First-principles data

LAK on r2SCAN geometries run on amorphous In-Ga-Zn oxide (In:Ga:Zn = 2:3:1), O atom (bonded to 1 In, 1 Ga and 1 Zn; to 1 In, 1 Ga and 2 Zn without the defect; 2.23 Å from the defect) at an O vacancy (charge +2; the missing O was bonded to 2 Ga and 1 Zn; nearest metals Ga at 1.7 Å, Ga at 2.3 Å, Zn at 2.5 Å, Ga at 3.4 Å and Zn at 3.7 Å) (remark: such values missed their lab check; a learned potential made the glass; includes a lasting rearrangement of the glass) finished: ¹⁷O C_Q = 4.81 MHz
r2SCAN meta-GGA run on amorphous In-Ga-Zn oxide (In:Ga:Zn = 1:1:2), O atom (bonded to 2 In and 2 Zn; 2.61 Å from the defect) at an O vacancy (charge +2; the missing O was bonded to 4 In; nearest metals In at 2.3 Å, In at 2.4 Å, In at 2.4 Å, Zn at 2.8 Å and In at 3.3 Å) (remark: such values missed their lab check; a learned potential made the glass; includes a lasting rearrangement of the glass) finished: ¹⁷O C_Q = 2.92 MHz, EFG tensor asymmetry = 0.64
HSE06 on r2SCAN geometries run on amorphous InGaZnO4 (a-InGaZnO4), O atom (bonded to 2 In, 1 Ga and 1 Zn; 3.36 Å from the defect) at an O vacancy holding one H (charge -1; as H on metal; the missing O was bonded to 2 Ga and 1 Zn; nearest metals Ga at 1.4 Å, Zn at 1.9 Å, Ga at 2.3 Å, Ga at 3.0 Å and Zn at 3.4 Å) (remark: such values missed their lab check; a learned potential made the glass; it may ionize in a larger cell; metals trap two of the electrons, and in HSE06 such forms are almost never as stable as charge +1) finished: ¹⁷O C_Q = 2.74 MHz
r2SCAN meta-GGA run on amorphous In-Ga-Zn oxide (In:Ga:Zn = 4:1:1), O atom (bonded to 2 In and 1 Zn; 3.80 Å from the defect) at an O vacancy holding two H (charge +2; as one H on metal and a hydroxyl; the missing O was bonded to 4 In; nearest metals In at 2.1 Å, In at 2.3 Å, In at 2.5 Å, In at 2.6 Å and Ga at 3.3 Å) (remark: such values missed their lab check; a learned potential made the glass) finished: ¹⁷O C_Q = 3.90 MHz, EFG tensor asymmetry = 0.39
r2SCAN meta-GGA run on non-crystalline In–Ga–Zn oxide with [In]:[Ga]:[Zn] = 2:1:3, O atom (bonded to 2 In and 1 Ga; 3.12 Å from the defect) at an O vacancy with one H 2.6 Å away (charge -1; as H on metal; the missing O was bonded to 3 In and 1 Zn; the metals nearest to the vacant site are In at 1.8 Å, Zn at 2.3 Å, In at 2.3 Å, In at 2.6 Å and Zn at 2.8 Å) (remark: such values missed their lab check; a learned potential made the glass; it may ionize in a larger cell; metals trap two of the electrons, and in HSE06 such forms are almost never as stable as charge +1) finished: ¹⁷O C_Q = 4.88 MHz, EFG tensor asymmetry = 0.48
r2SCAN meta-GGA run on amorphous In-Ga-Zn oxide (In:Ga:Zn = 1:4:1), O atom (bonded to 2 In and 1 Ga; to 2 In and 2 Ga without the defect; 3.78 Å from the defect) at interstitial H (charge -1; as H on metal; nearest metals In at 1.8 Å, In at 3.0 Å, Ga at 3.1 Å, Ga at 3.2 Å and Ga at 3.2 Å) (remark: such values missed their lab check; a learned potential made the glass; usually not the lowest form at this charge; includes a lasting rearrangement of the glass; the sign means little, as η is near 1) finished: ¹⁷O C_Q = -2.80 MHz, EFG tensor asymmetry = 0.96
LAK on r2SCAN geometries run on amorphous ternary oxide containing gallium and zinc in a mole ratio of 1 to 1, O atom (bonded to 3 Ga; 2.80 Å from the defect) at an O vacancy holding one H (charge -1; as H on metal; the missing O was bonded to 1 Ga and 3 Zn; nearest metals Ga at 1.8 Å, Zn at 2.6 Å, Zn at 2.6 Å, Zn at 2.7 Å and Ga at 2.8 Å) (remark: such values missed their lab check; a learned potential made the glass; metals trap two of the electrons; includes a lasting rearrangement of the glass) finished: ¹⁷O C_Q = 5.41 MHz
HSE06 on r2SCAN geometries run on non-crystalline In–Ga–Zn oxide with [In]:[Ga]:[Zn] = 3:2:1, O atom (bonded to 2 In and 1 Ga at 1.82 to 2.17 Å), quenched sample no. 4, free of defects (remark: such values missed their lab check; a learned potential made the glass) finished: ¹⁷O C_Q = 3.52 MHz
LAK on r2SCAN geometries run on amorphous ternary oxide containing indium and gallium in a mole ratio of 3 to 1, O atom (bonded to 3 In; 3.36 Å from the defect) at an O vacancy (charge 0; the missing O was bonded to 3 In; nearest metals In at 1.6 Å, In at 2.2 Å, In at 2.6 Å, In at 2.8 Å and Ga at 3.0 Å) (remark: such values missed their lab check; a learned potential made the glass) finished: ¹⁷O C_Q = 4.16 MHz
HSE06 on r2SCAN geometries run on amorphous ternary oxide containing indium and zinc in a mole ratio of 1 to 1, O atom (bonded to 1 In and 3 Zn; 3.00 Å from the defect) at an O vacancy holding two H (charge +2; as one H on metal and a hydroxyl; the missing O was bonded to 3 In; nearest metals In at 1.9 Å, In at 2.3 Å, In at 2.7 Å, Zn at 3.3 Å and Zn at 3.4 Å) (remark: such values missed their lab check; a learned potential made the glass; includes a lasting rearrangement of the glass) finished: ¹⁷O C_Q = -2.37 MHz
HSE06 on r2SCAN geometries run on amorphous ternary oxide containing indium and gallium in a mole ratio of 1 to 2, O atom (bonded to 1 In and 2 Ga at 1.86 to 2.13 Å), quenched sample no. 4, free of defects (remark: such values missed their lab check; a learned potential made the glass; the sign means little, as η is near 1) finished: ¹⁷O C_Q = -3.70 MHz
HSE06 on r2SCAN geometries run on non-crystalline In–Ga–Zn oxide with [In]:[Ga]:[Zn] = 1:1:4, O atom (bonded to 4 Zn; 3.52 Å from the defect) at an O vacancy with one H 2.9 Å away (charge -1; as H on metal; the missing O was bonded to 4 Zn; the metals nearest to the vacant site are Zn at 1.1 Å, Zn at 1.6 Å, Zn at 2.2 Å, Zn at 3.2 Å and Zn at 3.3 Å) (remark: such values missed their lab check; a learned potential made the glass; metals trap two of the electrons, and in HSE06 such forms are almost never as stable as charge +1; includes a lasting rearrangement of the glass) finished: ¹⁷O C_Q = 4.05 MHz
r2SCAN meta-GGA run on amorphous ternary oxide containing indium and zinc in a mole ratio of 5 to 1, O atom (bonded to 2 In and 1 Zn; 2.63 Å from the defect) at an O vacancy holding one H (charge +1; as H on metal; the missing O was bonded to 3 In; nearest metals In at 2.0 Å, In at 2.0 Å, In at 2.2 Å, Zn at 3.3 Å and In at 3.6 Å) (remark: such values missed their lab check; a learned potential made the glass) finished: ¹⁷O C_Q = 4.50 MHz, EFG tensor asymmetry = 0.42
LAK on r2SCAN geometries run on amorphous In-Ga oxide (In:Ga = 1:5), O atom (bonded to 1 In and 2 Ga; 3.94 Å from the defect) at an O vacancy holding two H (charge +2; as one H on metal and a hydroxyl; the missing O was bonded to 3 Ga; nearest metals Ga at 1.9 Å, Ga at 2.2 Å, Ga at 2.3 Å, In at 3.5 Å and Ga at 3.7 Å) (remark: such values missed their lab check; a learned potential made the glass) finished: ¹⁷O C_Q = 4.28 MHz
r2SCAN meta-GGA run on amorphous ternary oxide containing gallium and zinc in a mole ratio of 2 to 1, O atom (bonded to 2 Ga and 1 Zn at 1.82 to 2.06 Å), quenched sample no. 8, free of defects (remark: such values missed their lab check; a learned potential made the glass; the sign means little, as η is near 1) finished: ¹⁷O C_Q = -5.32 MHz, EFG tensor asymmetry = 0.96
r2SCAN meta-GGA run on non-crystalline In–Ga–Zn oxide with [In]:[Ga]:[Zn] = 10:1:1, O atom (bonded to 3 In and 1 Ga; 3.62 Å from the defect) at an O vacancy with one H 3.3 Å away (charge -1; as H on metal; the missing O was bonded to 2 Ga and 1 Zn; the metals nearest to the vacant site are Ga at 1.6 Å, In at 2.0 Å, Ga at 2.2 Å, Zn at 3.3 Å and In at 3.7 Å) (remark: such values missed their lab check; a learned potential made the glass; it may ionize in a larger cell; metals trap two of the electrons, and in HSE06 such forms are almost never as stable as charge +1; includes a lasting rearrangement of the glass) finished: ¹⁷O C_Q = 1.94 MHz, EFG tensor asymmetry = 0.55
LAK on r2SCAN geometries run on amorphous ternary oxide containing indium and zinc in a mole ratio of 1 to 2, O atom (bonded to 1 In and 2 Zn; 3.73 Å from the defect) at an O vacancy holding two H (charge +2; as one H on metal and a hydroxyl; the missing O was bonded to 2 In and 2 Zn; nearest metals In at 2.1 Å, Zn at 2.1 Å, Zn at 2.4 Å, In at 2.8 Å and Zn at 3.0 Å) (remark: such values missed their lab check; a learned potential made the glass) finished: ¹⁷O C_Q = -2.80 MHz
HSE06 on r2SCAN geometries run on amorphous ternary oxide containing indium and zinc in a mole ratio of 1 to 5, O atom (bonded to 4 Zn; 3.11 Å from the defect) at interstitial H (charge -1; as a hydroxyl; nearest metals Zn at 2.5 Å, Zn at 2.5 Å, Zn at 2.6 Å, Zn at 2.7 Å and In at 2.9 Å) (remark: such values missed their lab check; a learned potential made the glass; it may ionize in a larger cell; metals trap two of the electrons, and in HSE06 such forms are almost never as stable as charge +1; includes a lasting rearrangement of the glass) finished: ¹⁷O C_Q = 2.92 MHz
r2SCAN meta-GGA run on non-crystalline In–Ga–Zn oxide with [In]:[Ga]:[Zn] = 2:1:2, O atom (bonded to 1 In, 1 Ga and 1 Zn; 3.97 Å from the defect) at an O vacancy holding one H (charge +1; as H on metal; the missing O was bonded to 1 In, 1 Ga and 1 Zn; nearest metals Ga at 1.9 Å, Zn at 2.2 Å, Zn at 2.7 Å, In at 3.0 Å and Ga at 3.7 Å) (remark: such values missed their lab check; a learned potential made the glass; the sign means little, as η is near 1) finished: ¹⁷O C_Q = -3.69 MHz, EFG tensor asymmetry = 0.95
r2SCAN meta-GGA run on amorphous ternary oxide containing gallium and zinc in a mole ratio of 1 to 5, O atom (bonded to 4 Zn; 2.98 Å from the defect) at an O vacancy (charge 0; the missing O was bonded to 4 Zn; nearest metals Zn at 1.5 Å, Zn at 1.5 Å, Zn at 1.9 Å, Zn at 2.4 Å and Zn at 3.4 Å) (remark: such values missed their lab check; a learned potential made the glass) finished: ¹⁷O C_Q = -1.85 MHz, EFG tensor asymmetry = 0.51
LAK on r2SCAN geometries run on amorphous In2O3 (a-In2O3), O atom (bonded to 3 In; 2.68 Å from the defect) at an O vacancy holding two H (charge 0; as two H on metals; the missing O was bonded to 4 In; nearest metals In at 2.1 Å, In at 2.2 Å, In at 2.4 Å, In at 2.9 Å and In at 3.9 Å) (remark: such values missed their lab check; a learned potential made the glass) finished: ¹⁷O C_Q = 4.91 MHz
HSE06 on r2SCAN geometries run on amorphous Ga2O3 (a-Ga2O3), O atom (bonded to 3 Ga; 3.66 Å from the defect) at interstitial H (charge -1; as a hydroxyl; nearest metals Ga at 2.5 Å, Ga at 2.5 Å, Ga at 2.7 Å, Ga at 3.2 Å and Ga at 3.2 Å) (remark: such values missed their lab check; a learned potential made the glass; metals trap two of the electrons) finished: ¹⁷O C_Q = 4.03 MHz
r2SCAN meta-GGA run on amorphous ternary oxide containing gallium and zinc in a mole ratio of 5 to 1, O atom (bonded to 2 Ga and 1 Zn; 3.30 Å from the defect) at an O vacancy (charge 0; the missing O was bonded to 3 Ga and 1 Zn; nearest metals Ga at 1.6 Å, Ga at 1.8 Å, Ga at 2.1 Å, Zn at 2.7 Å and Ga at 3.5 Å) (remark: such values missed their lab check; a learned potential made the glass) finished: ¹⁷O C_Q = 4.61 MHz, EFG tensor asymmetry = 0.46
HSE06 on r2SCAN geometries run on non-crystalline In–Ga–Zn oxide with [In]:[Ga]:[Zn] = 5:1:6, O atom (bonded to 1 In, 1 Ga and 1 Zn; 3.16 Å from the defect) at interstitial H (charge +1; as a hydroxyl; nearest metals Zn at 2.4 Å, Ga at 2.6 Å, Zn at 2.6 Å, Zn at 2.7 Å and In at 2.8 Å) (remark: such values missed their lab check; a learned potential made the glass) finished: ¹⁷O C_Q = 3.55 MHz
HSE06 on r2SCAN geometries run on amorphous In-Ga-Zn oxide (In:Ga:Zn = 1:3:6), O atom (bonded to 1 Ga and 3 Zn; 2.74 Å from the defect) at an O vacancy with one H 2.9 Å away (charge -1; as H on metal; the missing O was bonded to 1 Ga and 2 Zn; the metals nearest to the vacant site are Ga at 1.5 Å, Zn at 1.7 Å, Zn at 1.8 Å, Zn at 2.7 Å and Ga at 3.3 Å) (remark: such values missed their lab check; a learned potential made the glass; metals trap two of the electrons, and in HSE06 such forms are almost never as stable as charge +1) finished: ¹⁷O C_Q = 2.33 MHz
r2SCAN meta-GGA run on amorphous ternary oxide containing indium and gallium in a mole ratio of 1 to 1, O atom (neighbours In at 2.06 Å (which has 5 O), In at 2.06 Å (5 O), In at 2.11 Å (6 O); 2.77 Å from the defect) at an O vacancy (charge 0; the missing O was bonded to 3 In and 1 Ga; nearest metals Ga at 1.5 Å, In at 2.0 Å, In at 2.4 Å, In at 2.5 Å and Ga at 3.5 Å) (remark: such values missed their lab check; a learned potential made the glass) finished: ¹⁷O C_Q = 5.92 MHz, EFG tensor asymmetry = 0.29
LAK on r2SCAN geometries run on amorphous In-Ga oxide (In:Ga = 2:1), O atom (bonded to 4 In; to 3 In and 1 Ga without the defect; 3.67 Å from the defect) at an O vacancy (charge +2; the missing O was bonded to 2 In and 1 Ga; nearest metals In at 2.0 Å, In at 2.1 Å, Ga at 2.4 Å, In at 2.9 Å and Ga at 3.4 Å) (remark: such values missed their lab check; a learned potential made the glass; includes a lasting rearrangement of the glass) finished: ¹⁷O C_Q = -3.00 MHz
r2SCAN meta-GGA run on non-crystalline In–Ga–Zn oxide with [In]:[Ga]:[Zn] = 2:1:1, O atom (bonded to 2 In, 1 Ga and 1 Zn at 1.93 to 2.44 Å), quenched sample no. 8, free of defects (remark: such values missed their lab check; a learned potential made the glass) finished: ¹⁷O C_Q = -3.52 MHz, EFG tensor asymmetry = 0.55
HSE06 on r2SCAN geometries run on amorphous In-Ga-Zn oxide (In:Ga:Zn = 3:1:1), O atom (bonded to 2 In and 2 Zn; 3.07 Å from the defect) at interstitial H (charge -1; as a hydroxyl; nearest metals In at 2.3 Å, Zn at 2.3 Å, Zn at 2.6 Å, In at 2.7 Å and In at 2.8 Å) (remark: such values missed their lab check; a learned potential made the glass; it may ionize in a larger cell; metals trap two of the electrons, and in HSE06 such forms are almost never as stable as charge +1) finished: ¹⁷O C_Q = 4.42 MHz
r2SCAN meta-GGA run on non-crystalline In–Ga–Zn oxide with [In]:[Ga]:[Zn] = 1:3:2, O atom (neighbours Ga at 1.78 Å (which has 4 O), Zn at 1.91 Å (5 O), Zn at 1.93 Å (3 O); 2.75 Å from the defect) at an O vacancy holding one H (charge -1; as H on metal; the missing O was bonded to 2 Ga and 1 Zn; nearest metals Ga at 1.5 Å, Ga at 1.7 Å, Zn at 2.3 Å, Ga at 3.2 Å and Ga at 3.3 Å) (remark: such values missed their lab check; a learned potential made the glass; metals trap two of the electrons, and in HSE06 such forms are almost never as stable as charge +1) finished: ¹⁷O C_Q = 4.25 MHz, EFG tensor asymmetry = 0.36